crystal	system	method	remark	energy relative to adsorbed N [eV]
interstitial N in the Ru(10-11) subsurface	N adlayer at 4.5 at./nm² (3 at./cell), most weakly held atom buried at its energetically preferred site no more than 2.15 Å down, rest of the layer still on the surface	BEEF-vdW on rescaled rev-vdW-DF2 geometries	the same calculation in rev-vdW-DF2 missed its lab check on pure metals	1.73
N at a subsurface interstitial site of Si-terminated IrSi(011)	with b < a < c, 5.1 N/nm² adsorbed layer (4 per cell), its most weakly bound atom at the lowest-energy site 2.15–4.3 Å deep, the rest of the layer staying on the surface	RPBE on rescaled rev-vdW-DF2 geometries	the same calculation in rev-vdW-DF2 missed its lab check on pure metals; the layer reconstructs the surface, and other reconstructions may be lower; a whole plane shifted sideways, so it may depend on the slab's size; reference state: metastable, as a structure with two adatoms bonded lies lower	0.89
N at a subsurface interstitial site of Sc-terminated ScSi(010)	axes c < a < b, the most weakly bound atom of an adsorbed layer of 5.2 N atoms/nm² (3 per cell), with the others left on the surface, most stable site up to 2.15 Å deep	RPBE on rescaled rev-vdW-DF2 geometries	the same calculation in rev-vdW-DF2 missed its lab check on pure metals	0.55